Computed values

According to B3LYP-D4/C-PCM with 12 explicit outer waters, [Ni(H2NSO3)(H2O)5]+ in aqueous media (octahedral, triplet, ligand bound by 1 amide N; ligand, in any protonation state: sulfamate) has a mean bond length from Ni to the ligand's amide N of 2.169 Å, an average nickel–water bond length of 2.100 Å, a number of solute–H···OH₂ hydrogen bonds to the outer waters of 10 and a number of H-bonds accepted from outer-shell waters of 4.